| Crystal | Functional | Remark | Activation enthalpy at 298 K (one step, from separated reactants) [kJ/mol] |
|---|---|---|---|
| gas-phase reaction MoI4 + NH3 → MoI3(NH2) + HI | CCSD(T)//PBE0-D3(BJ) | not checked against measurements; the barrier from the reactants' complex may be much higher | 77.4 |